PBE0-D3(BJ)/SMD//B3LYP-D4 with 12 explicit outer waters predicts that the proton dissociation step [Ru(CH3N5)(OH)(H2O)4]^2+ <=> [Ru(CH3N5)(OH)2(H2O)3]^+ + H^+ in water (ligand, in any protonation state: 5-aminotetrazolate) (remark: the same calculation in ωB97M-V/SMD missed its lab check; the method's mean absolute error on like measurements is 2.2 log units) has a pKa at 25 °C of 2.2.
r²SCAN + defect scattering theory predicts that an interstitial N atom in Al (space group Fm-3m) has a residual resistivity in the dilute limit of 3.80 μΩ cm per at.%.
GGA-PBEsol predicts that the band of the Si-O stretch of OH bonded to Hf and Si (mixed with the motion of the slab's own bonds; one mode per cell) at the reacting site after the step O-HfCl3* + NH3 → O-HfCl2(NH2)* + HCl (earlier: HfCl4 binds at O-H and loses Cl as HCl) on SiO2(101) (α-cristobalite, 4.9 single silanols/nm²) (1.6 nm² cell) (remark: not checked against measurements; the product may have lower forms) has an infrared intensity (per cell, field normal to the surface) of 58 km/mol.
ωB97M-V//ωB97X-D3(BJ) predicts that gaseous IrH2 (name: iridium dihydride) (remark: not checked against measurements) has a vertical ionization energy of 8.82 eV, an adiabatic ionization energy of 8.74 eV and a vertical electron affinity of 0.72 eV.
r²SCAN+rVV10 predicts that the reaction C6H11O* + H2O → C6H12O + OH* at a full inhibitor layer of 3-hexyne (bound by hexyne + H* → C6H11*; 2.7 per nm²) on amorphous TiO2 with 4.1×10¹⁴ OH/cm² (1.46 nm² cell) (remark: one patch of a glass that a learned potential made) has a Bader charge of the reacting Ti atom at the transition state of 2.32 e and a Bader charge of the reacting H atom at the transition state of 0.63 e.
r²SCAN+rVV10 gives an unsupported 6-cation-layer HfO2 (010) slab cleaved from the monoclinic P21/c phase (with 2 × (O replaced by NH) on each face per 26 Å² cell) (remark: not checked against measurements) a surface stress along the cell's 5.09 Å edge (positive if tensile) of -1.82 N/m, a surface stress perpendicular to the cell's 5.09 Å edge (positive if tensile) of 2.22 N/m and a magnitude of the shear surface stress along the cell's 5.09 Å edge of 0.75 N/m.
RPBE//rev-vdW-DF2 predicts that the reaction NH3* → NH2* + H* on Ru(0001) precovered with 2.0 CH2CHCHCH2 per nm² (1.02 nm² cell) (remark: any barrier to entering the layer is left out) has an energy of the transition state relative to the gas-phase reactant of 1.01 eV.
PBE0-D3(BJ)//ωB97X-D3(BJ) predicts that the Cl⁻ + SnCl2(OAc)⁺ ion-pair channel of gas-phase SnCl3(OAc) under electron impact (remark: not checked against measurements) has a thermochemical threshold energy at 0 K of 7.56 eV.
rev-vdW-DF2 predicts that AlH2F(a) → AlH2(a) + F(a) on IrAl(110)-Al/Ir (remark: this method missed its lab check; a bond is so stretched that an adsorbate may be little more than its pieces; the saddle has no imaginary mode on a rigid slab) has an activation barrier from the adsorbed reactant of 1.50 eV.
HSE06 ΔSCF on r²SCAN geometries predicts that an O atom (neighbours Ga at 1.86 Å (which has 5 O), Zn at 1.95 Å (4 O), In at 2.08 Å (5 O); 3.62 Å from the defect) at an O vacancy holding one H (charge -1; as H on metal; the missing O was bonded to 1 In, 2 Ga and 1 Zn; nearest metals Zn at 1.8 Å, In at 2.2 Å, Ga at 2.4 Å, Ga at 3.1 Å and Zn at 3.4 Å) in amorphous 1:2:1 indium-gallium-zinc oxide (remark: not checked against measurements; a learned potential made the glass; it may ionize in a larger cell; metals trap two of the electrons, and in HSE06 such forms are almost never as stable as charge +1; without the cell's charged background, about 0.2 eV higher per unit of positive charge) has a core-level O 1s binding-energy shift (relative to its element's mean in the defect-free film) of -0.80 eV.
detailed balance with unit sticking on RPBE//rev-vdW-DF2 predicts that MoF3 adsorbed on the Mo(111) surface (remark: the same calculation in rev-vdW-DF2 missed its lab check on binding energies) has a log10 of the desorption rate constant in s⁻¹ (200 °C) of -33.6, a log10 of the desorption rate constant in s⁻¹ (300 °C) of -24.6 and a log10 of the desorption rate constant in s⁻¹ (400 °C) of -18.3.
harmonic transition-state theory on rev-vdW-DF2 predicts that the reaction Ni(dmap)2* → Ni(CH3N(CH3)CH2C(CH3)O)(dmap)* + H* on Ni-terminated δ-Ni2Si(100) (axes b < a < c) (dmap: 1-dimethylamino-2-propoxide) (remark: this method missed its lab check on barriers; the barrier may be too low, as DFT didn't follow the whole path) has a log10 of the forward rate constant in s⁻¹ (200 °C) of 2.6, a log10 of the forward rate constant in s⁻¹ (300 °C) of 4.5, a log10 of the forward rate constant in s⁻¹ (400 °C) of 5.8, a log10 of the backward rate constant in s⁻¹ (300 °C, per site at unit coverages) of -2.7 and a log10 of the reaction probability per collision from the gas (300 °C) of 0.0.